DFT results

hexagonal WMoSe4 (P-6m2), ε_biax = +1.2% in the (0001) plane
functional: PBE+D3(BJ)
strain normal to the (0001) plane: -0.466 %

rhombohedral Sc2InAl2N5 (R-3m)
functional: PET-MAD-S 1.6+D3(BJ) (machine-learned potential)
lowest optical phonon at the zone centre (negative if imaginary): 108.2 cm⁻¹

tetragonal CdMg2ZnTe4 (P-42m), under uniaxial strain of +1% in the [100] direction
functional: PBEsol
volume: 32.2 Å³/atom

monoclinic Ru2FeNi (C2/m), +2.4% biaxial strain in (001), no Poisson relaxation
functional: PBE
density of states within about 0.2 eV of the Fermi level: 1.214 states/eV per atom
mean Fermi velocity: 3.412 10⁵ m/s
spin polarisation near the Fermi level: -5.75 %
largest spin moment on one atom: 2.341 μB

trigonal AlCu2InO4 (P-3m1), constrained to the ScCu2InO4 lattice
functional: MACE-MPA-0 (machine-learned potential)
elastic constant C44: 28.03 GPa
Poisson's ratio (Hill average): 0.338
longitudinal speed of sound in a polycrystal: 5.014 km/s
transverse speed of sound in a polycrystal: 2.482 km/s
elastic Debye temperature: 346.3 K

orthorhombic BaCaZr2O6 (Amm2)
functional: rigid-ion Morse (force field)
volume: 14.4 Å³/atom

SnSi3C2Ge2 (Cmm2)
functional: GFN1-xTB (tight binding)
bulk modulus: 121 GPa

C11b WSi2, ε_biax = -0.5% in the (001) plane
functional: PBEsol
strain normal to the (001) plane: 0.190 %

orthorhombic FeTaP2 (Pnma)
functional: PBE
formation energy: -0.70 eV/atom

trigonal Ge2SeTe (P3m1), +1.5% strain along the [11-20] axis, no transverse cell relaxation
functional: PBEsol
mean distance to the nearest neighbour: 2.750 Å
shortest distance from Te to its first shell of neighbours: 2.813 Å
longest distance from Te to its first shell of neighbours: 3.114 Å

Co2AgCu2 (C2/m), -2% uniaxial strain along [001]
functional: EAM (force field)
energy relative to the unstrained cell: 0.691 meV/atom
uniaxial stress, positive in tension: -0.836 GPa

tetragonal Sr2HfZrO6 (P4/mmm)
functional: PBEsol
calculated band gap: 3.42 eV

trigonal C5Si (P3m1), ε_biax = -1.5% in the (0001) plane
functional: PBEsol
strain normal to the (0001) plane: 0.310 %

Cd4SSeTe2 (P3m1)
functional: MACE-MPA-0 (machine-learned potential)
volume: 32.5 Å³/atom

TiBr3, free-standing 2D crystal, both in-plane lattice constants changed by -0.75%
functional: MS2
remark: doubtful: the run may have ended in a false, metastable or unconverged electronic or spin state
work function: 5.19 eV

α-NaAlO2, ε_biax = +2.4% in the (0001) plane
functional: PBE
static dielectric constant: 10.0

trigonal Al3As2Sb (P3m1)
functional: r2SCAN
shear modulus (Hill average): 39.74 GPa
Young's modulus (Hill average): 99.65 GPa
elastic constant C11: 126.6 GPa
elastic constant C12: 39.98 GPa
elastic constant C13: 33.79 GPa

SnSSe, free-standing 2D crystal, both in-plane lattice constants changed by +1.6%
functional: r²SCAN+rVV10
remark: doubtful
ionization potential: 6.78 eV

VTa2MoSi8 (P4/mmm)
functional: PET-OMat-S (machine-learned potential)
lowest optical phonon at the zone centre (negative if imaginary): 84.41 cm⁻¹

Li3SbTe4 (P-43m)
functional: r2SCAN
bulk modulus: 6 GPa

trigonal Sr3GeS (P3m1), constrained to the Sr3GeSe lattice
functional: PBEsol
electron effective mass: 0.19 m_e

cubic CsNbSe3 (Pm-3m)
functional: LDA
formation energy: -0.86 eV/atom

monoclinic GaInO3 (Cm)
functional: LDA
calculated band gap: 1.10 eV
expt.: GaInO3 (β-Ga2O3 type, C2/m): band gap = 3.3 eV (approximate)

rhombohedral AgAsNF (R3m)
functional: PW91
hole mass (harmonic mean over directions): 0.928 m_e

tetragonal SiGe5N8 (I-4)
functional: PET-MAD-S 1.6 (machine-learned potential)
volume: 10.9 Å³/atom

trigonal Cd3Zn3S5Se (P3m1)
functional: MACE-MPA-0 (machine-learned potential)
formation energy: -0.69 eV/atom

rock-salt TiN (Fm-3m)
functional: PBE
density of states within about 0.2 eV of the Fermi level: 0.428 states/eV per atom
mean Fermi velocity: 6.969 10⁵ m/s

rhombohedral ScAlO3 (R3), R3 atomic arrangement with 62% mixed pairs
functional: MACE-MPA-0 (machine-learned potential)
bulk modulus: 192 GPa
expt.: ScAlO3 (GdFeO3-type perovskite, Pnma): bulk modulus = 218 GPa (isothermal, from high-pressure compression)

Sn2SSeTe2 (Cm)
functional: LDA
density of states within about 0.4 eV of the Fermi level: 0.428 states/eV per atom

LuScSi2O7 (C2)
functional: PBEsol
hole mass (harmonic mean over directions): 2.622 m_e
shear modulus (Hill average): 69.69 GPa
Young's modulus (Hill average): 182.6 GPa

monoclinic Ca2Mg4AsBi3 (Cm), under uniaxial strain of +2.4% in the [001] direction
functional: PBE
lattice constant a: 17.20 Å
lattice constant b: 4.655 Å
lattice constant c: 8.311 Å
density: 4.997 g/cm³
mean distance to the nearest neighbour: 2.919 Å
shortest distance from As to its first shell of neighbours: 2.751 Å

tetragonal MgSnO2 (P4mm)
functional: LDA
remark: doubtful: it includes the strain energy of another functional's geometry
formation energy: -1.99 eV/atom